Calculated properties

aqueous conversion of [MnCl(OH)(H2O)4]⁺ (octahedral, quintet) to [MnCl(OH)(H2O)3]⁺ (square pyramidal, quintet), reaction balanced with liquid water; PBE0-D3(BJ)/SMD//B3LYP-D4 with no outer waters (remark: not checked against measurements); ΔG°(25 °C): 2.2 kJ/mol
aqueous conversion of [Ti(SO4)(H2O)5]²⁺ (pentagonal bipyramidal, singlet, ligand bound by 2 sulfuryl O) to [Ti(HSO4)(OH)(H2O)5]²⁺ (pentagonal bipyramidal, singlet, ligand bound by 1 sulfuryl O, protonated at sulfuryl O), balanced by liquid water; ligand, in any protonation state: sulfate; ωB97M-V/SMD//B3LYP-D4 with no outer waters (remark: not checked against measurements); ΔG°(25 °C): 21.2 kJ/mol
the aqueous conversion of [Al(C2H6O2)(H2O)5]³⁺ (octahedral, singlet, ligand bound by 1 alcohol OH, protonated at alcohol O and coordinated alcohol O) to [Al(C2H6O2)(H2O)4]³⁺ (octahedral, singlet, ligand bound by 2 alcohol OH, protonated at coordinated alcohol O ×2), balanced by liquid water; ligand, in any protonation state: ethylene glycol; r²SCAN-D4/SMD//B3LYP-D4 with no outer waters (remark: not checked against measurements); ΔG°(25 °C): 12.2 kJ/mol
aqueous conversion of [WO(C4H4O6)(OH)2(H2O)] (distorted octahedral, singlet, ligand bound by 1 alcohol O and 1 carboxyl O, protonated at alcohol O and carboxyl O) to [WO(C4H4O6)(OH)2] (octahedral, singlet, ligand bound by 1 alcohol O and 2 carboxyl O, protonated at alcohol O and carboxyl O), balanced by liquid water; ligand, in any protonation state: L-tartrate; r²SCAN-D4/SMD//B3LYP-D4 with no outer waters (remark: not checked against measurements); ΔG°(25 °C): 3.0 kJ/mol
aqueous conversion of [Cu(CH5N)(H2O)3]⁺ (seesaw, singlet, ligand bound by 1 amine N) to [Cu(CH5N)(H2O)2]⁺ (T-shaped, singlet, ligand bound by 1 amine N), balanced by liquid water; ligand, in any protonation state: methylamine; ωB97M-V/SMD//B3LYP-D4 with 12 explicit outer waters and a learned potential's vibrations (remark: not checked against measurements; unsure by about 10 kJ/mol); ΔG°(25 °C): 5.0 kJ/mol
aqueous conversion of [Y(HPO4)(H2O)7]⁺ (dodecahedral, singlet, ligand bound by 1 phosphoryl O, protonated at phosphoryl O) to [Y(HPO4)(H2O)7]⁺ (square antiprismatic, singlet, ligand bound by 1 phosphoryl O, protonated at phosphoryl O), ligand, in any protonation state: phosphate; ωB97M-V/SMD//B3LYP-D4 with 12 explicit outer waters and a learned potential's vibrations (remark: not checked against measurements; unsure by about 10 kJ/mol); ΔG°(25 °C): 3.0 kJ/mol
aqueous conversion of [MoO(HO2)(O2)2(H2O)]⁻ (roughly pentagonal bipyramidal, singlet, ligand bound by 5 O, protonated at O) to [MoO(HO2)(O2)2]⁻ (pentagonal pyramidal, singlet, ligand bound by 5 O, protonated at O), balanced by liquid water; ligand, in any protonation state: peroxide; PBE0-D3(BJ)/SMD//B3LYP-D4 with no outer waters (remark: not checked against measurements); ΔG°(25 °C): -13.2 kJ/mol
the aqueous conversion of [NbO(H3SiO4)(OH)3(H2O)]⁻ (distorted octahedral, singlet, ligand bound by 1 O, protonated at O ×3) to [NbO(H2SiO4)(OH)2(H2O)]⁻ (octahedral, singlet, ligand bound by 2 O, protonated at O ×2), balanced by liquid water; ligand, in any protonation state: silicate; r²SCAN-D4/SMD//B3LYP-D4 with no outer waters (remark: not checked against measurements); ΔG°(25 °C): 16.1 kJ/mol
aqueous conversion of [Ce(C2O4)(H2O)6]⁺ (dodecahedral, doublet, ligand bound by 2 carboxyl O) to [Ce(C2O4)(H2O)5]⁺ (capped trigonal prismatic, doublet, ligand bound by 2 carboxyl O), balanced by liquid water; ligand, in any protonation state: oxalate; ωB97M-V/SMD//B3LYP-D4 with no outer waters (remark: not checked against measurements); ΔG°(25 °C): 4.7 kJ/mol
aqueous conversion of [Cu(C3H4N2)(OH)(H2O)3]⁺ (square pyramidal, doublet, ligand bound by 1 ring N, protonated at ring N) to [Cu(C3H4N2)(OH)(H2O)4]⁺ (octahedral, doublet, ligand bound by 1 ring N, protonated at ring N), balanced by liquid water; ligand, in any protonation state: pyrazole; PBE0-D3(BJ)/SMD//B3LYP-D4 with no outer waters (remark: not checked against measurements); ΔG°(25 °C): 9.7 kJ/mol
aqueous conversion of [Co(C2H4NO2)(H2O)4]²⁺ (octahedral, singlet, ligand bound by 1 amine N and 1 carboxyl O) to [Co(C2H4NO2)(H2O)5]²⁺ (octahedral, quintet, ligand bound by 1 carboxyl O), balanced by liquid water; ligand, in any protonation state: glycinate; ωB97M-V/SMD//B3LYP-D4 with no outer waters (remark: not checked against measurements); ΔG°(25 °C): 46.3 kJ/mol
the aqueous conversion of [Hf(C2H5NO2)(OH)2(H2O)3]²⁺ (distorted pentagonal bipyramidal, singlet, ligand bound by 2 carboxyl O, protonated at amine N) to [Hf(C2H5NO2)(OH)2(H2O)4]²⁺ (capped trigonal prismatic, singlet, ligand bound by 1 carboxyl O, protonated at amine N), balanced by liquid water; ligand, in any protonation state: glycinate; PBE0-D3(BJ)/SMD//B3LYP-D4 with no outer waters (remark: not checked against measurements); ΔG°(25 °C): 12.1 kJ/mol
aqueous conversion of [CeCl(H2O)7]²⁺ (dodecahedral, doublet) to [CeCl(H2O)6]²⁺ (capped trigonal prismatic, doublet), reaction balanced with liquid water; r²SCAN-D4/SMD//B3LYP-D4 with no outer waters (remark: not checked against measurements; Ce's f orbital was held fixed, which can move it by several kJ/mol); ΔG°(25 °C): 12.3 kJ/mol
aqueous conversion of [Cd(NO3)2(H2O)4] (pentagonal bipyramidal, singlet, ligand bound by 3 O) to [Cd(NO3)2(H2O)2] (octahedral, singlet, ligand bound by 4 O), balanced by liquid water; ligand, in any protonation state: nitrate; ωB97M-V/SMD//B3LYP-D4 with no outer waters (remark: not checked against measurements); ΔG°(25 °C): 7.8 kJ/mol
aqueous conversion of [Hf(C6H5O7)(OH)2(H2O)2]⁻ (capped octahedral, singlet, ligand bound by 1 alcohol O and 2 carboxyl O, protonated at carboxyl O) to [Hf(C6H6O7)(OH)3(H2O)]⁻ (octahedral, singlet, ligand bound by 1 alcohol O and 1 carboxyl O, protonated at carboxyl O ×2), balanced by liquid water; ligand, in any protonation state: citrate; PBE0-D3(BJ)/SMD//B3LYP-D4 with no outer waters (remark: not checked against measurements); ΔG°(25 °C): 2.1 kJ/mol
aqueous conversion of [Mg(C6H4O2)(H2O)4] (octahedral, singlet, ligand bound by 2 phenolic O) to [Mg(C6H5O2)(OH)(H2O)3] (octahedral, singlet, ligand bound by 1 phenolic O and 1 phenolic OH, protonated at coordinated phenolic O), balanced by liquid water; ligand, in any protonation state: catecholate; PBE0-D3(BJ)/SMD//B3LYP-D4 with no outer waters (remark: not checked against measurements); ΔG°(25 °C): 26.0 kJ/mol
the aqueous conversion of [Cu(C2O4)2]³⁻ (distorted T-shaped, singlet, ligand bound by 3 carboxyl O) to [Cu(C2O4)2]³⁻ (tetrahedral, singlet, ligand bound by 4 carboxyl O), ligand, in any protonation state: oxalate; PBE0-D3(BJ)/SMD//B3LYP-D4 with no outer waters (remark: not checked against measurements); ΔG°(25 °C): 2.2 kJ/mol
the aqueous conversion of [Al(C5H7O2)(OH)(H2O)3]⁺ (octahedral, singlet, ligand bound by 2 carbonyl O) to [Al(C5H7O2)(OH)(H2O)2]⁺ (trigonal bipyramidal, singlet, ligand bound by 2 carbonyl O), balanced by liquid water; ligand, in any protonation state: acetylacetonate; r²SCAN-D4/SMD//B3LYP-D4 with no outer waters (remark: not checked against measurements); ΔG°(25 °C): 12.5 kJ/mol
aqueous conversion of [Zn(C3H4N2)2(H2O)4]²⁺ (octahedral, singlet, ligand bound by 2 ring N, protonated at ring N ×2) to [Zn(C3H4N2)2(H2O)3]²⁺ (trigonal bipyramidal, singlet, ligand bound by 2 ring N, protonated at ring N ×2), balanced by liquid water; ligand, in any protonation state: pyrazole; ωB97M-V/SMD//B3LYP-D4 with no outer waters (remark: not checked against measurements); ΔG°(25 °C): 4.0 kJ/mol
the aqueous conversion of [Fe(H2PO2)(H2O)5]²⁺ (octahedral, sextet, ligand bound by 1 O) to [Fe(H2PO2)(H2O)6]²⁺ (pentagonal bipyramidal, sextet, ligand bound by 1 O), balanced by liquid water; ligand, in any protonation state: hypophosphite; PBE0-D3(BJ)/SMD//B3LYP-D4 with no outer waters (remark: not checked against measurements); ΔG°(25 °C): 42.4 kJ/mol
aqueous conversion of [NiCl3(H2O)3] (octahedral, doublet) to [NiCl3(H2O)2] (square pyramidal, quartet), reaction balanced with liquid water; r²SCAN-D4/SMD//B3LYP-D4 with no outer waters (remark: not checked against measurements; spin-contaminated); ΔG°(25 °C): 61.0 kJ/mol
the aqueous conversion of [Zn(C3H3NS)(H2O)5]²⁺ (octahedral, singlet, ligand bound by 1 ring N) to [Zn(C3H3NS)(H2O)4]²⁺ (trigonal bipyramidal, singlet, ligand bound by 1 ring N), balanced by liquid water; ligand, in any protonation state: thiazole; PBE0-D3(BJ)/SMD//B3LYP-D4 with no outer waters (remark: not checked against measurements); ΔG°(25 °C): 8.0 kJ/mol
aqueous conversion of [MoCl2(OH)3(H2O)]⁻ (distorted octahedral, triplet) to [MoOCl2(OH)(H2O)]⁻ (trigonal bipyramidal, singlet), reaction balanced with liquid water; PBE0-D3(BJ)/SMD//B3LYP-D4 with no outer waters (remark: not checked against measurements); ΔG°(25 °C): 31.2 kJ/mol
aqueous conversion of [Si(C3H5O3)(OH)3] (tetrahedral, singlet, ligand bound by 1 alcohol O, protonated at carboxyl O) to [Si(C3H4O3)(OH)2] (tetrahedral, singlet, ligand bound by 1 alcohol O and 1 carboxyl O), balanced by liquid water; ligand, in any protonation state: L-lactate; PBE0-D3(BJ)/SMD//B3LYP-D4 with no outer waters (remark: not checked against measurements); ΔG°(25 °C): 3.0 kJ/mol
aqueous conversion of [Ge(H2PO4)2(OH)2(H2O)] (trigonal bipyramidal, singlet, ligand bound by 2 phosphoryl O, protonated at phosphoryl O ×4) to [Ge(H2PO4)(H3PO4)(OH)3] (trigonal bipyramidal, singlet, ligand bound by 2 phosphoryl O, protonated at phosphoryl O ×5), balanced by liquid water; ligand, in any protonation state: phosphate; LC-ωPBE-D3(BJ)/SMD//B3LYP-D4 with no outer waters (remark: not checked against measurements); ΔG°(25 °C): 1.3 kJ/mol
aqueous conversion of [Mn(CH2N5)(H2O)5]⁺ (octahedral, sextet, ligand bound by 1 ring N) to [Mn(CH2N5)(H2O)4]⁺ (trigonal bipyramidal, sextet, ligand bound by 1 ring N), balanced by liquid water; ligand, in any protonation state: 5-aminotetrazolate; ωB97M-V/SMD//B3LYP-D4 with no outer waters (remark: not checked against measurements); ΔG°(25 °C): 15.5 kJ/mol
aqueous conversion of [Sr(C6H5O7)(H2O)5]⁻ (dodecahedral, singlet, ligand bound by 1 alcohol OH and 2 carboxyl O, protonated at coordinated alcohol O) to [Sr(C6H5O7)(H2O)5]⁻ (dodecahedral, singlet, ligand bound by 3 carboxyl O, protonated at alcohol O), ligand, in any protonation state: citrate; LC-ωPBE-D3(BJ)/SMD//B3LYP-D4 with no outer waters (remark: not checked against measurements); ΔG°(25 °C): 19.8 kJ/mol
aqueous conversion of [Bi(C2H8NO)(OH)(H2O)5]³⁺ (pentagonal bipyramidal, singlet, ligand bound by 1 alcohol OH, protonated at amine N and coordinated alcohol O) to [Bi(C2H7NO)(H2O)6]³⁺ (dodecahedral, singlet, ligand bound by 1 alcohol OH and 1 amine N, protonated at coordinated alcohol O), balanced by liquid water; ligand, in any protonation state: ethanolamine; ωB97M-V/SMD//B3LYP-D4 with 12 explicit outer waters and a learned potential's vibrations (remark: not checked against measurements; unsure by about 10 kJ/mol); ΔG°(25 °C): 6.0 kJ/mol
aqueous conversion of [WO2(C2H3O2)2(OH)2]²⁻ (distorted octahedral, singlet, ligand bound by 2 carboxyl O) to [WO3(C2H3O2)2]²⁻ (octahedral, singlet, ligand bound by 3 carboxyl O), balanced by liquid water; ligand, in any protonation state: acetate; PBE0-D3(BJ)/SMD//B3LYP-D4 with no outer waters (remark: not checked against measurements); ΔG°(25 °C): 2.6 kJ/mol
aqueous conversion of [In(HPO4)(H2O)5]⁺ (octahedral, singlet, ligand bound by 1 phosphoryl O, protonated at phosphoryl O) to [In(HPO4)(H2O)4]⁺ (octahedral, singlet, ligand bound by 2 phosphoryl O, protonated at phosphoryl O), balanced by liquid water; ligand, in any protonation state: phosphate; PBE0-D3(BJ)/SMD//B3LYP-D4 with no outer waters (remark: not checked against measurements); ΔG°(25 °C): 16.8 kJ/mol
aqueous conversion of [Ce(NH3)(OH)(H2O)6]²⁺ (distorted square antiprismatic, doublet) to [Ce(NH3)(OH)(H2O)4]²⁺ (octahedral, doublet), reaction balanced with liquid water; PBE0-D3(BJ)/SMD//B3LYP-D4 with no outer waters (remark: not checked against measurements); ΔG°(25 °C): -2.7 kJ/mol
aqueous conversion of [Hf(HPO4)(H2PO4)(OH)(H2O)3] (pentagonal bipyramidal, singlet, ligand bound by 3 phosphoryl O, protonated at phosphoryl O ×3) to [Hf(HPO4)(H2PO4)(OH)(H2O)4] (pentagonal bipyramidal, singlet, ligand bound by 2 phosphoryl O, protonated at phosphoryl O ×3), balanced by liquid water; ligand, in any protonation state: phosphate; r²SCAN-D4/SMD//B3LYP-D4 with no outer waters (remark: not checked against measurements); ΔG°(25 °C): 22.4 kJ/mol